HSE06 hybrid DFT predicts that substitutional strontium on the hafnium site (Sr_Hf) in HfO₂ (space group No. 29) (spin-polarized, total moment 1 μB at charge state +1 and 0 μB at charge state 0) (remark: the same atoms are lower as another defect; such values missed their lab check) has an effective mode energy in charge state +1, one-dimensional +1/0 configuration coordinate of 28 meV, a Franck–Condon relaxation energy in charge state 0 after a vertical transition from charge state +1 of 1.46 eV, an electron–phonon coupling strength (Huang–Rhys factor) in charge state 0, from the geometry of charge state +1 of 43, an effective mode energy in charge state 0, one-dimensional +1/0 configuration coordinate of 30 meV and a PL FWHM (0 K, electron capture, initial charge +1) of 0.60 eV.

r2SCAN meta-GGA gives the complex formed by substitutional aluminum on the gallium site and a fluorine interstitial (Al_Ga–Fᵢ) in InGaZnO₄ (space group No. 10) (ordered-cation model, N↑ − N↓ equivalent to 2 μB at q = +1 and 1 μB at q = 0) (remark: the same atoms are lower as another defect; one charge would lose its carrier to a band; such values missed their lab check) an effective mode energy in charge state +1, one-dimensional +1/0 configuration coordinate of 18 meV, a Franck–Condon relaxation energy in charge state 0 after a vertical transition from charge state +1 of 0.49 eV, an electron–phonon coupling strength (Huang–Rhys factor) in charge state 0, from the geometry of charge state +1 of 12 and an effective mode energy in charge state 0, one-dimensional +1/0 configuration coordinate of 26 meV.

HSE06 hybrid DFT gives substitutional yttrium on the zirconium site (Y_Zr) in monoclinic ZrO₂ (spin magnetic moments of 2 and 1 μB in charge states +1 and 0, respectively, metastable in charge state +1) (remark: the same atoms are lower as another defect; such values missed their lab check) an effective mode energy in charge state +1, one-dimensional +1/0 configuration coordinate of 32 meV, a Franck–Condon relaxation energy in charge state 0 after a vertical transition from charge state +1 of 1.21 eV, an electron–phonon coupling strength (Huang–Rhys factor) in charge state 0, from the geometry of charge state +1 of 28, an effective mode energy in charge state 0, one-dimensional +1/0 configuration coordinate of 37 meV and a PL FWHM (0 K, electron capture, initial charge +1) of 0.58 eV.

HSE06 hybrid DFT gives substitutional beryllium on the silicon site (Be_Si) in β-SiC (spin-polarized, total moment 2 μB at charge state 0 and 1 μB at charge state -1) (remark: the spin is unsure; such values missed their lab check) an effective mode energy in charge state 0, one-dimensional 0/-1 configuration coordinate of 48 meV, a Franck–Condon relaxation energy in charge state -1 after a vertical transition from charge state 0 of 0.48 eV, an electron–phonon coupling strength (Huang–Rhys factor) in charge state -1, from the geometry of charge state 0 of 6.1 and an effective mode energy in charge state -1, one-dimensional 0/-1 configuration coordinate of 75 meV.